At the DFT-HSE06 level, RuB in P-6m2 shows a computed E_g of 0.00 eV.